Computed values

When the gas-phase dissociative ionization e⁻ + BHF2 → BHF + F⁺ + 2 e⁻ is calculated with ωB97M-V//ωB97X-D3(BJ) (remark: not checked against measurements), the thermodynamic energy threshold E_thr at 0 K is 24.87 eV.
We ran PBE0-D3(BJ)//ωB97X-D3(BJ) on the gas-phase electron-impact dissociative ionization e + BH(NH₂) → B(NH₂)⁺ + H + 2e (remark: not checked against measurements) and found that its thermodynamic energy threshold E_thr at 0 K is 11.92 eV.